{"formula": "CePa2O7", "sg": "R-3m", "xc": "HSE", "theoretical band gap [eV]": 3.14}
{"formula": "BiScO4", "sg": "#65", "xc": "HSE", "theoretical band gap [eV]": 1.80}
{"formula": "LaAuO", "sg": "#129", "xc": "HSE", "theoretical band gap [eV]": 0.33}
{"formula": "zinc-blende GeSi", "sg": "F-43m", "xc": "DD-r²SCANH with spin-orbit coupling", "theoretical band gap [eV]": 1.02, "expt.": "Si0.5Ge0.5 (alloy, amorphous): optical gap = 1.45 eV (film, hydrogenated a-Si,Ge:H, about 50 at.% Ge, glow discharge, Tauc plot)"}
{"formula": "Tl4SiS4", "sg": "#9", "xc": "HSE", "theoretical band gap [eV]": 2.53, "expt.": "Tl4SiS4 (phase not stated): band gap = 2.2 eV"}
{"formula": "LiAu31S16", "sg": "#166", "case": "no spin", "xc": "B3LYP", "theoretical band gap [eV]": 3.29}
{"formula": "Pb3(AsO4)2", "sg": "#166", "xc": "DD-RSH-CAM with spin-orbit coupling", "theoretical band gap [eV]": 4.79}
{"formula": "Sr3Al2O6", "sg": "P1", "xc": "an optimally tuned hybrid with spin-orbit coupling", "theoretical band gap [eV]": 6.78, "expt.": "Sr3Al2O6 (Pa-3): band gap = 6.3 eV"}